{"compound": "C13H16BNO2", "space_group": "C2/c", "method": "r2SCAN+rVV10 shifted to the HSE06 gap", "long-wavelength refractive index": 1.67, "high-frequency dielectric constant ε∞": 2.79, "RI at 589 nm": 1.71, "double refraction at long wavelengths": 0.318, "refractive-index anisotropy at 589 nm": 0.366, "Abbe number": 25}